## orthorhombic HfCoZnIn (Imm2, no. 44)
r2SCAN results
mass density: 10.93 g/cm^3
average nearest-neighbour interatomic distance: 2.741 Å
mean bond length at the Hf site for 8-fold coordination: 2.741 Å

## Sr8BaLaZn2 (I4/mmm)
PBEsol results
electronic DOS in a window of about ±0.4 eV centered on the Fermi energy: 1.313 states/eV per atom
shear modulus (VRH average): 9.26 GPa
VRH Young's modulus: 23.21 GPa
ω_max(Γ) of the simulation cell: 115.9 cm^-1
formation energy referenced to the P4/mmm phases of Sr4LaZn and Sr4BaZn: 21.90 meV atom⁻¹
ν (Hill average): 0.253

## cubic MgScCu4 (F-43m, no. 216), +2% [111] uniaxial strain, lateral dimensions fixed
HSE06 results
frequency of the lowest Γ-point optical mode (negative values denote imaginary frequencies): 103.5 cm^-1

## tetragonal InSc3Ag2 (P4/mmm, no. 123)
r2SCAN results
a-axis length: 3.446 Å
unit-cell parameter c: 10.49 Å
mass density: 6.204 g/cm^3
average nearest-neighbour interatomic distance: 2.970 Å
mean bond length at the Sc site for 8-fold coordination: 3.000 Å

## elpasolite Cs2NaLuF6
PBEsol results
static dielectric constant κ: 9

## tetragonal CaPt2GaGe (I4mm, no. 107)
optB86b-vdW results
electronic DOS in a window of about ±0.2 eV centered on the Fermi energy: 0.542 states/eV per atom

## monoclinic IrIn2 (C2/m, no. 12), ε_biax = +4.5% in the (001) plane
r2SCAN results
frequency of the lowest Γ-point optical mode (negative values denote imaginary frequencies): 84.71 cm^-1

## tetragonal Hf2Zr2N3 (I4/mmm, no. 139), same cell size and shape as Hf2Nb2N3
PBEsol results
theoretical E_gap: 0.0 eV